DFT results

1. triclinic Mo2 Ru1 S4 (space group P-1, No. 2): r²SCAN shifted to the HSE06 gap calculated E_onset − Eg 0.01 eV, threshold energy for direct absorption of 10 per micrometer 1.61 eV, direct optical absorption coefficient α at λ = 589 nm 30 per μm, ideal solar conversion efficiency of a 0.5 micron thick PV cell without phonon-assisted absorption 31.8 %
2. rhombohedral Bi1 Na6 O6 Rb1 (space group R-3m, No. 166): r²SCAN shifted to the HSE06 gap calculated E_onset − Eg 0.45 eV, threshold energy for direct absorption of 10 per micrometer 3.56 eV, direct optical absorption coefficient α at λ = 589 nm 0.00 per μm, ideal solar conversion efficiency of a 0.5 micron thick PV cell without phonon-assisted absorption 3.1 %